First-principles data

compound	symmetry	functional	remark	maximum local magnetic moment [μB]	net magnetization [T]	abs((N_↑ − N_↓)/(N_↑ + N_↓)) at EF [%]	FM stabilisation energy against the most favourable competing order [meV per magnetic atom]
perovskite MnVO3	Pnma	r²SCAN	the magnetic order is undecided	4.01	1.43	100	1